Computed values

When Sc$_{2}$RuAg$_{2}$ (space group #139) is calculated with DFT-r2SCAN, the density of states N(E) averaged over approximately E$_{F}$ ± 0.4 eV is 0.399 states/eV per atom.
We ran DFT-r2SCAN on BaSrGa2Al2 (space group P4mm) and found that its density of states N(E) averaged over approximately E$_{F}$ ± 0.4 eV is 0.284 states/eV per atom.
We ran rMS-RPBEl on HfPt4Se9Te (space group P3m1) (+0.8% biaxial strain in the (0001) plane) and found that its density of states N(E) averaged over approximately E$_{F}$ ± 0.4 eV is 0.241 states/eV per atom.
When Mg$_{3}$ZnZr$_{4}$Bi$_{4}$ (space group #107) is calculated with DFT-HSE06, the density of states N(E) averaged over approximately E$_{F}$ ± 0.4 eV is 0.343 states/eV per atom and the ΔH$_{mix}$ relative to MgZrBi (P4/nmm) and ZnZrBi (P4/nmm) is 6.172 meV atom⁻¹.
We ran DFT-PBEsol on Sc$_{6}$CoNi$_{3}$Zn$_{2}$ (space group #107) (+1.6% biaxial strain in the (001) plane) and found that its density of states N(E) averaged over approximately E$_{F}$ ± 0.4 eV is 0.701 states/eV per atom, its strain energy per atom is 4.831 meV atom⁻¹ and its average of the two in-plane principal stresses (tension taken as positive) is 2.966 GPa.
When GdAg2Si2 (space group I4/mmm) is calculated with mBEEF, the density of states N(E) averaged over approximately E$_{F}$ ± 0.4 eV is 0.245 states/eV per atom and the largest on-site spin moment is 6.895 μ_B.
We ran DFT-HSE06 on HfTaGe (space group I4/mmm) and found that its density of states N(E) averaged over approximately E$_{F}$ ± 0.4 eV is 0.352 states/eV per atom.
We ran DFT (LDA) on L10 VPt and found that its density of states N(E) averaged over approximately E$_{F}$ ± 0.4 eV is 0.857 states/eV per atom.
When Zr$_{4}$Al$_{7}$B (space group #187) is calculated with DFT-HSE06, the density of states N(E) averaged over approximately E$_{F}$ ± 0.4 eV is 0.286 states/eV per atom and the largest normal-mode wavenumber at the simulation cell's Brillouin-zone center is 486.4 cm^-1.
We ran DFT (LDA) on Cu$_{4}$SiGeTe$_{6}$ (space group #8) and found that its density of states N(E) averaged over approximately E$_{F}$ ± 0.4 eV is 0.234 states/eV per atom.
Measurements on Pb (Fm-3m) find a shear modulus of 5.4 GPa, a Young's modulus of 16 GPa (thin rod), a C11 of 49.5 GPa (single crystal, 298 K, adiabatic), a C12 of 42.3 GPa (single crystal) and a C44 of 14.4 GPa (single crystal, 293 K, adiabatic, vibrating rod resonance). When Pb (space group Fm-3m) is calculated with DFT-PBEsol, the density of states N(E) averaged over approximately E$_{F}$ ± 0.4 eV is 0.484 states/eV per atom, the arithmetic mean of the Voigt and Reuss shear moduli is 12.13 GPa, the VRH Young's modulus is 33.48 GPa, the elastic stiffness coefficient c$_{11}$ is 54.68 GPa, the elastic stiffness coefficient c$_{12}$ is 42.78 GPa and the elastic stiffness coefficient c$_{44}$ is 19.45 GPa.
When W$_{2}$TiMoSe$_{8}$ (space group #25) (+0.75% shear strain between [010] and [100]) is calculated with GFN1-xTB (tight binding) (remark: doubtful: it relaxed to a cell whose proportions differ from the given one's by over 8%), the density of states N(E) averaged over approximately E$_{F}$ ± 0.4 eV is 0.429 states/eV per atom, the strain energy per atom is 0.022 meV atom⁻¹ and the shearing stress is 0.053 GPa.
When HfTiNb8 (space group Cmmm) is calculated with DFT-r2SCAN, the density of states N(E) averaged over approximately E$_{F}$ ± 0.4 eV is 1.426 states/eV per atom, the largest normal-mode wavenumber at the simulation cell's Brillouin-zone center is 217.5 cm^-1 and the ΔH$_{mix}$ relative to TiNb$_{4}$ (Fmmm) and HfNb$_{4}$ (Fmmm) is 1.031 meV atom⁻¹.
We ran HSE06+D3(BJ) on ordered PtS$_{0.75}$Se$_{1.25}$ (space group #156) (+1% biaxial strain in the (0001) plane) (remark: doubtful: it relaxed to a cell whose proportions differ from the given one's by over 8%) and found that its density of states N(E) averaged over approximately E$_{F}$ ± 0.4 eV is 0.174 states/eV per atom, its strain energy per atom is 2.749 meV atom⁻¹ and its average of the two in-plane principal stresses (tension taken as positive) is 2.385 GPa.
We ran rev-vdW-DF2 on Mg$_{2}$CdPd$_{3}$Zn$_{2}$ (space group #71) and found that its density of states N(E) averaged over approximately E$_{F}$ ± 0.4 eV is 0.260 states/eV per atom.
When Pb$_{3}$GeO$_{8}$ (space group #115) is calculated with DFT-PBEsol, the density of states N(E) averaged over approximately E$_{F}$ ± 0.4 eV is 0.114 states/eV per atom.
We ran DFT-PBEsol on Zr7NbPd2 (space group Amm2) and found that its density of states N(E) averaged over approximately E$_{F}$ ± 0.4 eV is 1.145 states/eV per atom and its largest normal-mode wavenumber at the simulation cell's Brillouin-zone center is 216.7 cm^-1.
When TaVN$_{2}$ (space group #174) is calculated with DFT-HSE06, the density of states N(E) averaged over approximately E$_{F}$ ± 0.4 eV is 0.136 states/eV per atom.
We ran BEEF-vdW on Sc$_{3}$BiSbTe (space group #15) and found that its density of states N(E) averaged over approximately E$_{F}$ ± 0.4 eV is 0.531 states/eV per atom and its ΔH$_{mix}$ relative to Sc$_{3}$Sb$_{2}$Te (Immm) and Sc$_{3}$Bi$_{2}$Te (Immm) is 0.306 meV atom⁻¹.
We ran DFT-PBEsol on In$_{2}$Ga$_{4}$P$_{3}$Bi$_{3}$ (space group #156) and found that its density of states N(E) averaged over approximately E$_{F}$ ± 0.4 eV is 0.159 states/eV per atom, its arithmetic mean of the Voigt and Reuss shear moduli is 21.57 GPa, its VRH Young's modulus is 56.80 GPa, its elastic stiffness coefficient c$_{11}$ is 81.33 GPa, its elastic stiffness coefficient c$_{12}$ is 38.46 GPa and its elastic stiffness coefficient c$_{13}$ is 32.07 GPa.
We ran DFT (LDA) on SnGe8Pb3 (space group Pmm2) and found that its density of states N(E) averaged over approximately E$_{F}$ ± 0.4 eV is 0.172 states/eV per atom.
When AlPt (space group #123) is calculated with vdW-DF-C09, the density of states N(E) averaged over approximately E$_{F}$ ± 0.4 eV is 0.332 states/eV per atom.
We ran TPSS on Ti$_{3}$NbPdPt (space group #139) and found that its density of states N(E) averaged over approximately E$_{F}$ ± 0.4 eV is 1.189 states/eV per atom.
When Hf$_{2}$Mo$_{2}$SSe$_{5}$Te$_{2}$ (space group #6) is calculated with r²SCAN+rVV10, the density of states N(E) averaged over approximately E$_{F}$ ± 0.4 eV is 0.531 states/eV per atom and the ΔH$_{mix}$ relative to Mo$_{4}$SSe$_{5}$Te$_{2}$ (Pm) and Hf$_{4}$SSe$_{5}$Te$_{2}$ (Pm) is 85.77 meV atom⁻¹.